Simulation summary

With PBEsol on HSE06 geometries, we obtain for a Na atom occupying a Zn lattice site paired with a Na atom occupying a Zn lattice site in zinc(II) oxide (charge -1, spin 1/2, about Cs symmetry, nucleus: Zn with 4 O at 1.96 to 1.98 Å, 4.81 Å from the atom with the most spin, mean of 2 alike) (remark: another electronic state than HSE06's; the isotropic part lacks core polarization) a ⁶⁷Zn Fermi contact parameter a of -2.59 MHz and an axial hyperfine parameter b(⁶⁷Zn) (where A∥ = a + 2b) of 0.38 MHz.